tetragonal Mn2As [P4/nmm] (+3% uniaxial strain along [100]) was studied in PBEsol+SOC, where its average DOS within approximately ±0.2 eV of the Fermi level equals 1.023 states/eV per atom, its highest spin magnetic moment among all atomic sites equals 3.515 μB and its largest orbital moment magnitude on any atom equals 0.017 μB. In experiments on unstrained Mn2As (Cu2Sb (C38) type, P4/nmm), the ordered moment is 3.5 μB (for Mn, 298 K, B site, neutron diffraction). rhombohedral TaW6 [R-3m] was studied in LDA+SOC, where its average DOS within approximately ±0.2 eV of the Fermi level equals 0.392 states/eV per atom. Y3As2Bi [P-3m1] (-0.8% biaxial strain in the (0001) plane) was studied in r2SCAN+D3(BJ)-ATM, where its average DOS within approximately ±0.2 eV of the Fermi level equals 0.173 states/eV per atom, its ΔE vs. the undeformed cell equals 1.439 meV/atom and its ⟨σ∥⟩ (tension positive) equals -1.035 GPa. Within r2SCAN+SOC, orthorhombic Mo2RhCo [Pmmm] (+2.4% uniaxial strain along [001]) is found to have an average DOS within approximately ±0.2 eV of the Fermi level of 0.587 states/eV per atom and an average vF of 4.846 10⁵ m/s. monoclinic ZrTiTe4 [P2/m] (+3.6% shear strain between [010] and [100]) was studied in rev-vdW-DF2 (remark: doubtful), where its average DOS within approximately ±0.2 eV of the Fermi level equals 0.373 states/eV per atom. tetragonal NbW3 [P4/mmm] was studied in AM05, where its average DOS within approximately ±0.2 eV of the Fermi level equals 0.395 states/eV per atom and its average vF equals 7.926 10⁵ m/s. HfCuSn [P4/nmm] was studied in r2SCAN, where its average DOS within approximately ±0.2 eV of the Fermi level equals 0.366 states/eV per atom, its direction-averaged ωp equals 4.613 eV, its ab-plane unscreened plasma frequency equals 4.692 eV, its c-axis unscreened plasma energy equals 4.450 eV, its mean ρ0 × λ over crystal directions equals 15.38 10⁻¹⁶ Ω m² and its basal-plane ρλ equals 15.29 10⁻¹⁶ Ω m². Within r2SCAN, Cu3Au-type MnNi3 (+1% uniaxial strain along [001]) is found to have an average DOS within approximately ±0.2 eV of the Fermi level of 0.484 states/eV per atom, an average vF of 4.676 10⁵ m/s, a spin polarization near the Fermi level of -25.47 %, a highest spin magnetic moment among all atomic sites of 3.623 μB, a ΔE vs. the undeformed cell of 0.589 meV/atom and a stress along the uniaxial loading direction (positive for tension) of 1.677 GPa. Measurements on unstrained MnNi3 (Pm-3m) find an ordered moment of 3.2 μB (for Mn, ordered alloy). trigonal GeSiC [P3m1] (-3% uniaxial strain along [0001], other dimensions held) was studied in PBEsol, where its average DOS within approximately ±0.2 eV of the Fermi level equals 0.193 states/eV per atom, its ΔE vs. the undeformed cell equals 12.34 meV/atom and its stress along the uniaxial loading direction (positive for tension) equals -9.761 GPa. Within LDA, tetragonal Ca2RhAgN [P4/mmm] is found to have an average DOS within approximately ±0.2 eV of the Fermi level of 0.403 states/eV per atom. Within PBEsol, tetragonal CaLaRh2 [P4/mmm] (remark: doubtful) is found to have an average DOS within approximately ±0.2 eV of the Fermi level of 0.535 states/eV per atom and an average vF of 4.270 10⁵ m/s. monoclinic CoTe5 [P2/m] was studied in HISS (remark: doubtful: it relaxed to a cell whose proportions differ from the given one's by over 8%), where its average DOS within approximately ±0.2 eV of the Fermi level equals 0.465 states/eV per atom. Within revTPSS, tetragonal YRuZn2 [I4/mmm] is found to have an average DOS within approximately ±0.2 eV of the Fermi level of 0.363 states/eV per atom and an average vF of 6.202 10⁵ m/s. monoclinic TaTi3C2 [Pm] was studied in r2SCAN, where its average DOS within approximately ±0.2 eV of the Fermi level equals 0.688 states/eV per atom, its direction-averaged ωp equals 4.063 eV and its mean ρ0 × λ over crystal directions equals 10.72 10⁻¹⁶ Ω m². tetragonal BaRh2GaAs [I4mm] (-1% biaxial strain in the (100) plane) was studied in r2SCAN, where its average DOS within approximately ±0.2 eV of the Fermi level equals 0.267 states/eV per atom, its ΔE vs. the undeformed cell equals 1.566 meV/atom and its ⟨σ∥⟩ (tension positive) equals -1.216 GPa. cubic NiAlGe [F-43m] was studied in LAK, where its average DOS within approximately ±0.2 eV of the Fermi level equals 0.336 states/eV per atom and its average vF equals 9.111 10⁵ m/s. cubic Co3InN [Pm-3m] was studied in r2SCAN, where its average DOS within approximately ±0.2 eV of the Fermi level equals 0.322 states/eV per atom, its spin polarization near the Fermi level equals -54.13 % and its highest spin magnetic moment among all atomic sites equals 1.104 μB. Within HSE06, rhombohedral In3Al2N3P2 [R3m] (on the lattice of Ga3Al2N3P2) is found to have an average DOS within approximately ±0.2 eV of the Fermi level of 0.060 states/eV per atom. Within PBEsol+SOC, tetragonal RuTiAl [I4mm] (+2.25% shear strain between [110] and [001]) is found to have an average DOS within approximately ±0.2 eV of the Fermi level of 0.939 states/eV per atom, a highest spin magnetic moment among all atomic sites of 0.440 μB and a largest orbital moment magnitude on any atom of 0.004 μB. Within HSE06, monoclinic GeSeTe [C2/m] is found to have an average DOS within approximately ±0.2 eV of the Fermi level of 0.286 states/eV per atom. Within HSE06, rhombohedral InB3P4 [R3m] (at 10 GPa) is found to have an average DOS within approximately ±0.2 eV of the Fermi level of 0.105 states/eV per atom. TiRhAs [P-62m] was studied in r2SCAN, where its average DOS within approximately ±0.2 eV of the Fermi level equals 0.542 states/eV per atom. Within r2SCAN, rhombohedral In4NAs2P [R3m] is found to have an average DOS within approximately ±0.2 eV of the Fermi level of 0.083 states/eV per atom. Zr2TiRh [P4/mmm] was studied in PBEsol, where its average DOS within approximately ±0.2 eV of the Fermi level equals 1.317 states/eV per atom, its average vF equals 2.592 10⁵ m/s, its Voigt–Reuss–Hill shear modulus equals 45.32 GPa, its polycrystalline Young's modulus (Hill) equals 122.3 GPa, its second-order elastic constant C11 equals 186.0 GPa and its second-order elastic constant C12 equals 120.1 GPa.